Calculated properties

Compound	System	Theory	Rise of the MgF (at 6.25 fs) [Å]	Rise of the MgF (at 12.56 fs) [Å]	Rise of the MgF (at 18.97 fs) [Å]	Rise of the MgF (at 25.47 fs) [Å]	Rise of the MgF (at 33.14 fs) [Å]	Rise of the MgF (at 41.96 fs) [Å]
initially bare MgO(100), then modified (O replaced by 2 F: 5.7 per nm²)	recoil ejection of MgF from the surface, kick along the outward normal to the group MgF as a whole with ligands that it shared with its neighbours, which has 1 Mg-O, 3 Mg-F and 2 F-Mg bonds to the surface and whose Mg lies 0.16 Å below the highest atom, 1.41 nm² cell at 0 K, one trajectory after a recoil of 16.85 eV	r²SCAN molecular dynamics	0.540	1.05	1.55	2.01	2.51	3.03